Calculated properties

Compound & Space group & Theory & Result \\
\hline
Ti5IrPd4 & P4/mmm & r²SCAN & per-atom electron population of the occupied Ti(3d) states 2.8; barycentre of the filled part of the Ti 3d band referenced to the Fermi energy -1.95 eV; per-atom electron population of the occupied Ir(5d) states 7.9; barycentre of the filled part of the Ir 5d band referenced to the Fermi energy -3.56 eV; per-atom electron population of the occupied Pd(4d) states 9.2; barycentre of the filled part of the Pd 4d band referenced to the Fermi energy -3.82 eV \\
B2 Co5 Sc2 W1 & P4/mbm & r²SCAN & per-atom electron population of the occupied B(2p) states 2.8; barycentre of the filled part of the B 2p band referenced to the Fermi energy -4.15 eV \\
La1 O3 Pt1 & Pbcm & r²SCAN & per-atom electron population of the occupied O(2p) states 4.8; normalized first moment of the occupied O 2p projected density of states about the VBM -3.19 eV \\
Cs$_2$Mg(H$_2$P$_2$O$_7$)$_2$·2H$_2$O & P$\bar{1}$ & r²SCAN & per-atom electron population of the occupied Cs(5p) states 6.0; normalized first moment of the occupied Cs 5p projected density of states about the VBM -5.39 eV; per-atom electron population of the occupied H(1s) states 0.4; normalized first moment of the occupied H 1s projected density of states about the VBM -6.88 eV; per-atom electron population of the occupied P(3p) states 1.1; normalized first moment of the occupied P 3p projected density of states about the VBM -5.10 eV \\
Al2 Fe1 Ir2 Ni1 Zr2 & P$\bar{4}$m2 & r²SCAN & per-atom electron population of the occupied Zr(4d) states 3.1; barycentre of the filled part of the Zr 4d band referenced to the Fermi energy -3.15 eV; per-atom electron population of the occupied Fe(3d) states 6.9; barycentre of the filled part of the Fe 3d band referenced to the Fermi energy -1.65 eV; per-atom electron population of the occupied Ni(3d) states 8.9; barycentre of the filled part of the Ni 3d band referenced to the Fermi energy -2.01 eV \\
Cr5 Ra1 Se8 & C2/m & r²SCAN & per-atom electron population of the occupied Cr(3d) states 4.7; barycentre of the filled part of the Cr 3d band referenced to the Fermi energy -2.80 eV; per-atom electron population of the occupied Se(4p) states 4.7; barycentre of the filled part of the Se 4p band referenced to the Fermi energy -3.66 eV \\
Cr2 Mg1 O10 P2 & P1 & r2SCAN+U & per-atom electron population of the occupied Cr(3d) states 4.0; normalized first moment of the occupied Cr 3d projected density of states about the VBM -3.72 eV; per-atom electron population of the occupied P(3p) states 1.0; normalized first moment of the occupied P 3p projected density of states about the VBM -6.27 eV; per-atom electron population of the occupied O(2p) states 5.0; normalized first moment of the occupied O 2p projected density of states about the VBM -4.00 eV \\
Mo1 O11 P3 Si1 & R$\bar{3}$c & r2SCAN+U & per-atom electron population of the occupied Mo(4d) states 4.0; normalized first moment of the occupied Mo 4d projected density of states about the VBM -2.39 eV; per-atom electron population of the occupied Si(3p) states 0.9; normalized first moment of the occupied Si 3p projected density of states about the VBM -7.75 eV; per-atom electron population of the occupied P(3p) states 1.1; normalized first moment of the occupied P 3p projected density of states about the VBM -7.02 eV \\
In1 K3 Se6 Y2 & C2/m & r2SCAN+rVV10 & per-atom electron population of the occupied Se(4p) states 4.9; normalized first moment of the occupied Se 4p projected density of states about the VBM -1.46 eV \\
Pd5 Te1 & Cmmm & r²SCAN & per-atom electron population of the occupied Pd(4d) states 9.3; barycentre of the filled part of the Pd 4d band referenced to the Fermi energy -2.56 eV; per-atom electron population of the occupied Te(5s) states 1.7; barycentre of the filled part of the Te 5s band referenced to the Fermi energy -12.47 eV; per-atom electron population of the occupied Te(5p) states 3.7; barycentre of the filled part of the Te 5p band referenced to the Fermi energy -5.49 eV \\
niobium dioxide fluoride (NbO$_2$F) & Ima2 & r²SCAN & per-atom electron population of the occupied Nb(4d) states 2.4; normalized first moment of the occupied Nb 4d projected density of states about the VBM -3.52 eV; per-atom electron population of the occupied O(2p) states 4.8; normalized first moment of the occupied O 2p projected density of states about the VBM -2.01 eV; per-atom electron population of the occupied F(2p) states 5.6; normalized first moment of the occupied F 2p projected density of states about the VBM -3.58 eV \\
α-magnesium orthogermanate & - & r²SCAN & per-atom electron population of the occupied Ge(4s) states 0.5; normalized first moment of the occupied Ge 4s projected density of states about the VBM -6.38 eV; per-atom electron population of the occupied Ge(4p) states 1.0; normalized first moment of the occupied Ge 4p projected density of states about the VBM -3.59 eV; per-atom electron population of the occupied O(2p) states 5.2; normalized first moment of the occupied O 2p projected density of states about the VBM -1.93 eV \\
Fe1 Sb1 Y4 & C2/c & r²SCAN & per-atom electron population of the occupied Sb(5p) states 3.9; barycentre of the filled part of the Sb 5p band referenced to the Fermi energy -3.13 eV \\
Al1 Fe1 Nb1 Ni1 & F$\bar{4}$3m & r²SCAN & per-atom electron population of the occupied Nb(4d) states 4.4; barycentre of the filled part of the Nb 4d band referenced to the Fermi energy -2.90 eV; per-atom electron population of the occupied Fe(3d) states 6.9; barycentre of the filled part of the Fe 3d band referenced to the Fermi energy -1.71 eV; per-atom electron population of the occupied Ni(3d) states 8.7; barycentre of the filled part of the Ni 3d band referenced to the Fermi energy -2.74 eV \\
Gd2 Li6 N6 U1 & P$\bar{3}$1m & r²SCAN & per-atom electron population of the occupied Gd(5d) states 1.6; normalized first moment of the occupied Gd 5d projected density of states about the VBM -2.21 eV; per-atom electron population of the occupied Gd(4f) states 7.1; normalized first moment of the occupied Gd 4f projected density of states about the VBM -3.18 eV; per-atom electron population of the occupied U(6d) states 2.1; normalized first moment of the occupied U 6d projected density of states about the VBM -2.81 eV \\
Ba4Zr3TiO12 & I4mm & r²SCAN & per-atom electron population of the occupied Ba(5p) states 5.9; normalized first moment of the occupied Ba 5p projected density of states about the VBM -10.55 eV; per-atom electron population of the occupied Zr(4d) states 1.9; normalized first moment of the occupied Zr 4d projected density of states about the VBM -2.89 eV; per-atom electron population of the occupied Ti(3d) states 2.0; normalized first moment of the occupied Ti 3d projected density of states about the VBM -2.63 eV \\
Cu1 Ga3 Y4 & P4/mmm & r²SCAN & per-atom electron population of the occupied Ga(4p) states 2.3; barycentre of the filled part of the Ga 4p band referenced to the Fermi energy -1.99 eV \\
Cu2 F8 Tl1 Zr1 & C2/m & r2SCAN+U & per-atom electron population of the occupied Tl(6s) states 1.9; barycentre of the filled part of the Tl 6s band referenced to the Fermi energy -4.55 eV; per-atom electron population of the occupied Tl(6p) states 0.4; barycentre of the filled part of the Tl 6p band referenced to the Fermi energy -5.67 eV; per-atom electron population of the occupied Cu(3d) states 9.5; barycentre of the filled part of the Cu 3d band referenced to the Fermi energy -2.96 eV \\
Sr2MgAu2 & P4/mbm & r²SCAN & per-atom electron population of the occupied Au(5d) states 9.9; barycentre of the filled part of the Au 5d band referenced to the Fermi energy -4.82 eV \\
C$_{13}$H$_{13}$NO$_2$S & P$\bar{1}$ & r2SCAN+rVV10 & per-atom electron population of the occupied N(2p) states 3.1; normalized first moment of the occupied N 2p projected density of states about the VBM -6.21 eV; per-atom electron population of the occupied S(3p) states 3.9; normalized first moment of the occupied S 3p projected density of states about the VBM -3.93 eV \\
Ce1 Rb3 S6 Y2 & C2/m & r2SCAN+rVV10 & per-atom electron population of the occupied S(3p) states 4.9; normalized first moment of the occupied S 3p projected density of states about the VBM -3.20 eV \\
Cu3 F12 La1 Tl2 & P$\bar{1}$ & r2SCAN+U & per-atom electron population of the occupied Tl(6s) states 1.8; normalized first moment of the occupied Tl 6s projected density of states about the VBM -1.86 eV; per-atom electron population of the occupied Tl(6p) states 0.4; normalized first moment of the occupied Tl 6p projected density of states about the VBM -3.05 eV; per-atom electron population of the occupied La(5d) states 0.9; normalized first moment of the occupied La 5d projected density of states about the VBM -3.80 eV \\
NiFe(PO4)2 & R3 & r2SCAN+U & per-atom electron population of the occupied O(2p) states 5.0; normalized first moment of the occupied O 2p projected density of states about the VBM -2.99 eV \\
In8 Sn2 Zn1 & C2/m & r²SCAN & per-atom electron population of the occupied Sn(5s) states 1.5; barycentre of the filled part of the Sn 5s band referenced to the Fermi energy -6.58 eV; per-atom electron population of the occupied Sn(5p) states 2.4; barycentre of the filled part of the Sn 5p band referenced to the Fermi energy -3.06 eV \\